We ran HSE06 at r2SCAN's lattice on the Si_Sb–V_Sb pair in GaSb (charge 0, C1 symmetry, local vibrational mode: the highest of 3) and found that its harmonic wavenumber for a supercell of 64 lattice sites with single-k-point sampling is 382 1/cm. When tetragonal Al₃Nb [I4/mmm, #139] (tI8 D0₂₂, stretched along [001] under uniaxial stress) is calculated with RPBE, the true stress at 1% tensile strain is 2.44 GPa, the true stress at 2.5% tensile strain is 5.91 GPa, the true stress at 5% tensile strain is 11.2 GPa, the true stress at 7.5% tensile strain is 15.7 GPa, the true stress at 10% tensile strain is 19.5 GPa and the true stress at 12.5% tensile strain is 22.6 GPa. We ran optB88-vdW//rev-vdW-DF2 on CH₃CNCH(CH₂)CH₂ adsorbed on the Al-terminated NiAl(100) surface (remark: the same calculation in rev-vdW-DF2 missed its lab check) and found that its ΔEf (vs. CH₄(g), NH₃(g), H₂(g)) is 2.83 eV. We ran r2SCAN on an O atom (bonded to 2 In, 1 Ga and 1 Zn; 2.90 Å from the defect) at interstitial H (charge +1; as a hydroxyl; nearest metals In at 2.5 Å, Zn at 2.5 Å, Zn at 2.8 Å, In at 2.9 Å and In at 3.0 Å) in non-crystalline In–Ga–Zn oxide with [In]:[Ga]:[Zn] = 3:2:1 (remark: such values missed their lab check; a learned potential made the glass) and found that its NQCC C_Q for ¹⁷O is -2.13 MHz and its asymmetry ηQ of the quadrupole coupling tensor is 0.83. When Pb on Mg's site in MgO [Fm-3m] (charge +2, no free-carrier scattering, 1e20 defects/cm³) is calculated with r2SCAN + T-matrix and Boltzmann transport (remark: this method missed its lab check on dopants that give free carriers; the defect's scattering is probably a little low), the average phonon-defect scattering rate at 2 THz due to force-constant changes only is 0.11 ns⁻¹, the average phonon-defect scattering rate at 3 THz due to force-constant changes only is 0.73 ns⁻¹, the average phonon-defect scattering rate at 4 THz due to force-constant changes only is 2.6 ns⁻¹, the average phonon-defect scattering rate at 6 THz due to force-constant changes only is 13 ns⁻¹, the average phonon-defect scattering rate at 8 THz due to force-constant changes only is 78 ns⁻¹ and the average phonon-defect scattering rate at 12 THz due to force-constant changes only is 200 ns⁻¹. When an O atom (bonded to 1 In and 2 Ga; 3.00 Å from the defect) at an O vacancy holding one H (charge +1; as H on metal; the missing O was bonded to 1 In, 1 Ga and 1 Zn; nearest metals In at 1.7 Å, Zn at 2.1 Å, Ga at 2.4 Å, In at 3.2 Å and In at 3.4 Å) in non-crystalline In–Ga–Zn oxide with [In]:[Ga]:[Zn] = 2:3:1 is calculated with HSE06 on r2SCAN geometries (remark: such values missed their lab check; a learned potential made the glass; includes a lasting rearrangement of the glass), the NQCC C_Q for ¹⁷O is 5.69 MHz. When the reaction SiH2Cl* → SiH2* + Cl* (decomposition of an adsorbed fragment; the group's Cl moves to a surface Si atom that is three or more bonds from its site, and its Si atom bonds to a surface Si atom that is two bonds from its site) at the two atoms of one dimer (Si-SiH2Cl and Si-Cl) on otherwise clean Si(001)-2×1, strained by −1.5% in its plane (2.29 nm² cell) is calculated with rev-vdW-DF2//r2SCAN+rVV10 (remark: r2SCAN+rVV10 missed its lab check on barriers; a state with two lone dangling bonds may have a lower, spin-polarized form; the reference surface relaxed to a lower form), the ΔE‡ is 0.42 eV and the reverse barrier height Eb,rev is 0.67 eV. When the reaction Ti(CH3CH(CH3)O)4(g) + 3 [Al(CH3)2Cl]2(g) → Al3Ti(s) + 3 Al(CH3)Cl2(g) + 4 CH3CHCH2(g) + 5/3 CH3CCH(g) + 4 CO(g) + 73/6 H2(g) is calculated with optB88-vdW//rev-vdW-DF2 (remark: this method missed its lab check, putting depositions too far uphill), the ΔE_elec of reaction is 23.35 eV, the thermodynamic driving force as ΔG of reaction at 200 °C, each gas at 1 bar is 7.03 eV, the thermodynamic driving force as ΔG of reaction at 300 °C, each gas at 1 bar is 4.23 eV and the thermodynamic driving force as ΔG of reaction at 400 °C, each gas at 1 bar is 1.44 eV. We ran DD-PBE0 on HSE06 geometries on the Ga_Zr–Si_Zr pair in monoclinic O₂Zr (charge 0, spin 1/2, about C1 symmetry, nucleus: O with 1 Si at 1.64 Å, 1 Ga at 2.04 Å and 1 Zr at 2.19 Å, 4.25 Å from the atom with the most spin) (remark: a lower, rearranged state exists) and found that its isotropic hyperfine parameter a for ¹⁷O is -3.49 MHz, its ¹⁷O anisotropic HFCC A_aniso (A∥ = A_iso + 2A_aniso) is -3.99 MHz, its ¹⁷O quadrupole coupling constant is 3.20 MHz and its net spin within the atom's Voronoi cell is 0.022 electrons. We ran r2SCAN on HSE06 geometries on the C_O–Ti_Hf pair in monoclinic HfO₂ (charge +1, spin 1/2, on the O site with 3 Hf at a mean 2.08 Å, about C1 symmetry, nucleus: O with 2 Hf at 2.01 to 2.02 Å and 1 Ti at 2.23 Å, 2.59 Å from the atom with the most spin) (remark: this charge is never the stable one; in a test radical the isotropic part was over 25% off the all-electron value) and found that its isotropic hyperfine parameter a for ¹⁷O is -13.3 MHz and its ¹⁷O anisotropic HFCC A_aniso (A∥ = A_iso + 2A_aniso) is -6.04 MHz. When the gas-phase ion-pair formation e⁻ + HfH(NMe2) → HfH⁻ + NMe2⁺ (rearranged) + e⁻ is calculated with CCSD(T)//ωB97X-D3(BJ) (remark: not checked against measurements; the spin-orbit correction may lower a closed shell slightly too much), the thermodynamic threshold (T = 0 K) is 9.60 eV. When initially bare (111)-oriented Cu₂O after a surface uptake of 0.8 × 10¹⁴ HBr/cm² (1.24 nm² slab cell) is calculated with r2SCAN+rVV10 (remark: a rebuilt layer, which a real surface needn't reach; from a provisional projection; its electronic state is in doubt), the initial mean ICOHP of intact O–Cu backbonds, surface O later bonded to 1 added H is -3.32 eV and the ⟨ICOHP⟩ of intact O–Cu backbonds, after modification, surface O with 1 added H is -2.33 eV.